DFT results

trigonal In3Y4BN8 (P3m1, No. 156), under 10 GPa
functional: GGA-PBEsol
electron band mass: 0.15 m0

α-N (Pa-3), +0.75% shear strain between [001] and [110]
functional: rev-vdW-DF2
electron band mass: 1.79 m0

orthorhombic Sn2ZnSSe2 (Cmc21, No. 36)
functional: r²SCAN
remark: doubtful
electron band mass: 0.30 m0

tetragonal ZnGaAlS4 (I-4, No. 82), under 2 GPa
functional: optB88-vdW
remark: doubtful
electron band mass: 1.37 m0

rhombohedral Ba2PdS (R-3m, No. 166)
functional: r²SCAN
electron band mass: 0.34 m0

tetragonal ScB4Sb5 (I-4, No. 82)
functional: HSE
electron band mass: 0.75 m0

PbH3BrClF (Pnma), at 1 GPa
functional: WC
electron band mass: 1.27 m0

orthorhombic LaSO (Cmce, No. 64), (010) in-plane biaxial strain of -3.6%, no out-of-plane cell relaxation
functional: GGA-PBEsol
electron band mass: 0.64 m0